Computed values

non-crystalline SiCN hydrogenated to 39 at.% H (cell formula Si$_{36}$N$_{22}$C$_{28}$H$_{54}$), reaction Si-C + HBr → Si-Br + H-C of one molecule with one Si-C bond, for one 1.92 Å Si–C bond selected for low transition-state energy, attacked Si coordinated by 2 N and 2 C, leaving C by 1 H and 3 Si, at 93°, 102° and 146° to the breaking bond | transition-state theory on r²SCAN+rVV10 (remark: not checked against measurements; the glass is a bond-switching model; the highest of 2 saddles; no tunnelling or back reaction) | log10 of the prefactor in s⁻¹ (including the zero-point term, 900 °C) 12.8
amorphous SiO$_2$ network, reaction Si-O + HCl → Si-Cl + H-O of one molecule with one Si-O bond, single typical site: bond length 1.61 Å, Si under attack with 4 O neighbors, departing O with 2 Si neighbors and a bond angle of 158° | transition-state theory on r²SCAN+rVV10 (remark: not checked against measurements; a learned potential made the glass; rough, as the saddle's unstable mode wasn't resolved; no tunnelling or back reaction) | log10 of the prefactor in s⁻¹ (including the zero-point term, 900 °C) 11.7
amorphous SiOₓ with x = 1.5 (modelled as Si44O66), reaction Si-Si + H2O → Si-OH + H-Si of one molecule with one Si-Si bond, at one 2.31 Å bond picked as typical, with the attacked Si bonded to 1 O and 3 Si, and the leaving Si to 3 O and 1 Si at angles of 105°, 111° and 116° to the bond | transition-state theory on r²SCAN+rVV10 (remark: not checked against measurements; the glass is a bond-switching model; other bonds change too; no tunnelling or back reaction) | log10 of the prefactor in s⁻¹ (including the zero-point term, 25 °C) 14.0 | log10 of the rate constant in s⁻¹ (once the molecule is beside the bond, 400 °C) -5.8 | log10 of the rate per bond in s⁻¹ (in equilibrium with the gas at 1 bar, 400 °C) -8.2 | log10 of the prefactor in s⁻¹ (including the zero-point term, 400 °C) 12.7 | log10 of the rate constant in s⁻¹ (once the molecule is beside the bond, 900 °C) 1.7 | log10 of the rate per bond in s⁻¹ (in equilibrium with the gas at 1 bar, 900 °C) -2.4
methyl-terminated OSG (SiCOH) with Me/Si ≈ 0.33 (Si$_{30}$C$_{10}$O$_{55}$H$_{30}$ cell), reaction Si-O + H2 → Si-H + H-O of one molecule with one Si-O bond, local geometry of one site selected for a low transition state: Si–O 1.62 Å, Si–O–Si 122°, 4 O nearest neighbours at the attacked Si, 2 Si at the leaving O | transition-state theory on r²SCAN+rVV10 (remark: not checked against measurements; the glass is a bond-switching model; no tunnelling or back reaction) | log10 of the prefactor in s⁻¹ (including the zero-point term, 900 °C) 8.6
hydrogenated amorphous silicon carbide (SiC:H) with 42% H (modelled as Si40C44H60), reaction Si-CH3 + HF → Si-F + CH4 of one molecule with one Si-CH3 bond, at one 1.89 Å bond picked for a low product, with the attacked Si bonded to 4 C, and the leaving C to 3 H and 1 Si at angles of 104°, 109° and 122° to the bond | transition-state theory on r²SCAN+rVV10 (remark: not checked against measurements; the glass is a bond-switching model; no tunnelling or back reaction) | log10 of the prefactor in s⁻¹ (including the zero-point term, 900 °C) 12.3
amorphous Si$_2$N$_2$O network, reaction Si-O + HBr → Si-Br + H-O of one molecule with one Si-O bond, for cleavage of one 1.63 Å bond chosen for its low transition- and final-state energies, with attack on Si bound to 3 O and 1 N, the leaving O bridging 2 Si at 120° | transition-state theory on r²SCAN+rVV10 (remark: not checked against measurements; a learned potential made the glass; rough, as the saddle's unstable mode wasn't resolved; the attacked bond doesn't fully break; no tunnelling or back reaction) | log10 of the prefactor in s⁻¹ (including the zero-point term, 25 °C) 12.2 | log10 of the rate constant in s⁻¹ (once the molecule is beside the bond, 400 °C) 10.3 | log10 of the rate per bond in s⁻¹ (in equilibrium with the gas at 1 bar, 400 °C) 0.6 | log10 of the prefactor in s⁻¹ (including the zero-point term, 400 °C) 12.0 | log10 of the rate constant in s⁻¹ (once the molecule is beside the bond, 900 °C) 11.0 | log10 of the rate per bond in s⁻¹ (in equilibrium with the gas at 1 bar, 900 °C) 2.4
amorphous Si$_{40}$O$_{40}$N$_{18}$C$_{10}$H$_{14}$ cell representing SiOCN with 11 at.% H, reaction Si-C + H2 → Si-H + H-C of one molecule with one Si-C bond, attack on Si bonded to 3 O and 1 C, cleaving one 1.98 Å bond to C that carries 2 H and 2 Si, at 101°, 102° and 140° to that bond, site chosen for low product energy | transition-state theory on r²SCAN+rVV10 (remark: not checked against measurements; the glass is a bond-switching model; other bonds change too; no tunnelling or back reaction) | log10 of the prefactor in s⁻¹ (including the zero-point term, 900 °C) 9.2
FSG (SiOF) with 7 at.% F (modeled as Si$_{36}$F$_8$O$_{68}$), reaction Si-F + HF → Si-F + HF of one molecule with one Si-F bond, a single 1.59 Å bond taken as typical, Si under attack has 1 Si–F and 3 Si–O bonds, leaving F is bonded to 1 Si | transition-state theory on r²SCAN+rVV10 (remark: not checked against measurements; the glass is a bond-switching model; no tunnelling or back reaction) | log10 of the prefactor in s⁻¹ (including the zero-point term, 900 °C) 11.6
organosilicate glass (SiCOH) with one methyl group to each Si (modelled as Si22C22O33H66), reaction Si-CH3 + HF → Si-F + CH4 of one molecule with one Si-CH3 bond, at one 1.84 Å bond picked as typical, with the attacked Si bonded to 3 O and 1 C, and the leaving C to 3 H and 1 Si at angles of 109°, 111° and 113° to the bond | transition-state theory on r²SCAN+rVV10 (remark: not checked against measurements; the glass is a bond-switching model; no tunnelling or back reaction) | log10 of the prefactor in s⁻¹ (including the zero-point term, 900 °C) 12.2
BPSG with an atomic ratio B:P:Si = 3:2:14 (modeled as Si$_{28}$B$_6$P$_4$O$_{75}$), reaction B-O + NH3 → B-NH2 + H-O of one molecule with one B-O bond, one site chosen for a low-lying TS, bond length 1.37 Å, attacked B neighbors: 3 O, leaving O neighbors: 1 B + 1 Si, B–O–Si angle: 144° | transition-state theory on r²SCAN+rVV10 (remark: not checked against measurements; the glass is a bond-switching model; other bonds change too; the highest of 3 saddles; rough, as the saddle's unstable mode wasn't resolved; no tunnelling or back reaction) | log10 of the prefactor in s⁻¹ (including the zero-point term, 25 °C) 12.8 | log10 of the rate constant in s⁻¹ (once the molecule is beside the bond, 400 °C) 6.4 | log10 of the rate per bond in s⁻¹ (in equilibrium with the gas at 1 bar, 400 °C) 0.7 | log10 of the prefactor in s⁻¹ (including the zero-point term, 400 °C) 12.8 | log10 of the rate constant in s⁻¹ (once the molecule is beside the bond, 900 °C) 9.1 | log10 of the rate per bond in s⁻¹ (in equilibrium with the gas at 1 bar, 900 °C) 2.3
phosphosilicate glass with one P to eight Si (modelled as Si32P4O74), reaction P=O + HF → P(F)-OH of one molecule with one P=O bond, at one 1.45 Å bond picked as typical, with the attacked P bonded to O at 1.45, O at 1.57, O at 1.57 and O at 1.58 Å, and the double bond's O to 1 P | transition-state theory on r²SCAN+rVV10 (remark: not checked against measurements; the glass is a bond-switching model; no tunnelling or back reaction) | log10 of the prefactor in s⁻¹ (including the zero-point term, 900 °C) 12.3
hydrogenated amorphous silicon nitride (a-SiN:H, 20 at.% H, Si$_{44}$N$_{62}$H$_{26}$ supercell), reaction Si-H + CH3OH → Si-OCH3 + H2 of one molecule with one Si-H bond, r(Si–H) = 1.48 Å, one bond selected for low E$_{TS}$, attacked Si CN = 1 (H) + 3 (N), leaving H CN = 1 (Si) | transition-state theory on r²SCAN+rVV10 (remark: not checked against measurements; the glass is a bond-switching model; no tunnelling or back reaction) | log10 of the prefactor in s⁻¹ (including the zero-point term, 900 °C) 12.0